compound & space group & functional & remark & highest-frequency Γ mode without LO–TO splitting [1/cm] \\
\hline
Ge$_{2}$MnZr & No. 129 & GGA-PBEsol & without LO-TO splitting & 299 \\
LaSb$_{2}$Ti & No. 129 & PET-MAD-S 1.6 (machine-learned potential) & without LO-TO splitting & 216 \\
BaGaMgSn$_{2}$ & No. 119 & PET-OMAD-S (machine-learned potential) & without LO-TO splitting & 219 \\
Ni$_{7}$Pt$_{3}$ & No. 12 & MEAM (force field) & without LO-TO splitting & 268 \\